DFT results

| Compound | Symmetry | Case | Theory | Surface energy per unit area [J m⁻²] |
|---|---|---|---|---|
| Zn3In2O6 | P21/m | (001) surface, ending in 3 O over 3 Zn | r2SCAN | 0.4 |
| BaSeO3 | P21/m | (11-1) surface, ending in O over SeO | r2SCAN | 0.3 |
| intermetallic Ba₉In₄(110) surface | No. 87 | half a plane of Ba termination above Ba and In | r2SCAN | 0.5 |
| hexagonal Sc₃In(101̄1) surface | - | 2 Sc termination above ScIn | r2SCAN | 1.4 |
| strontium magnesium phosphide SrMg₅P₄ | No. 164 | (101̄0) face, half a plane of SrMg termination above Mg₂P₂ | r2SCAN | 1.0 |
| Y3C | Immm | (001) surface, ending in Y over YC | r2SCAN+rVV10 | 1.0 |
| erbium manganese oxide Er₂Mn₂O₇ | No. 227 | (211) face, half a plane of ErMn termination above 2 O | r2SCAN+U | 2.0 |
| La3Ni4Ge4 | Immm | (010) surface, ending in La3Ni4Ge4 over La3Ni4Ge4 | r2SCAN | 1.4 |
| wolframite InTaO₄(111̄) surface | No. 13 | O termination above O and O | r2SCAN | 1.1 |
| La1 N2 O1 Ta1(110) surface | No. 69 | ON termination above La₂Ta₂N₂ | r2SCAN | 1.3 |
| intermetallic Fe₃Co(101) surface | No. 139 | half a plane of Fe termination above Fe, Fe and Co | r2SCAN | 2.8 |
| rock-salt LaSe(111) surface | - | half a plane of Se termination above La | r2SCAN+rVV10 | 1.3 |
| WMo | Fd-3m | (111) surface, ending in Mo over W | r2SCAN | 3.4 |
| LaPtIn | P-62m | (10-10) surface, ending in La over Pt | r2SCAN | 1.2 |
| LaCuS2 | P21/c | (001) surface, ending in half a plane of S over Cu | r2SCAN | 0.6 |
| intermetallic Ti₆ZnBi(111) surface | No. 200 | half a plane of Zn termination above 3 Ti | r2SCAN | 1.6 |